We ran r2SCAN+rVV10 on the reaction Si-O + H2S → Si-SH + H-O of one molecule with one Si-O bond in amorphous SiO2 (at one 1.64 Å bond picked for a low transition state, with the attacked Si bonded to 4 O, and the leaving O to 2 Si at an angle of 128° to the bond, with the molecule beside it, before it reacts) (remark: a learned potential made the glass) and found that its leaving-group distance d(Si–O_lg) at the attacked Si is 1.64 Å, its distance between the attacked Si and the S of the molecule is 3.57 Å, its S–H distance (S from the molecule, H the transferred atom) is 1.34 Å and its leaving O–transferred H separation is 2.75 Å. We ran r2SCAN+rVV10 on the reaction Si-O + HBr → Si-Br + H-O of one molecule with one Si-O bond in Si27C18O45H54 supercell representing low-k OSG (SiCOH) with 2 terminal methyls per 3 Si (at the TS geometry for scission of a representative 1.62 Å bond in a 150° Si–O–Si linkage, attacked Si attached to 3 O and 1 C, leaving-group O to 2 Si) (remark: the glass is a bond-switching model) and found that its leaving-group distance d(Si–O_lg) at the attacked Si is 2.23 Å, its distance between the attacked Si and the Br of the molecule is 2.37 Å, its Br–H distance (Br from the molecule, H the transferred atom) is 2.63 Å and its leaving O–transferred H separation is 0.97 Å.